Calculated properties

DFT (LDA) run on ScInNb2S8 in P2 (remark: doubtful: the cell and its end members may not have kept one structure) finished: energy of mixing from ScNbS4 and InNbS4 in the P2/c structure = 7.109 meV/atom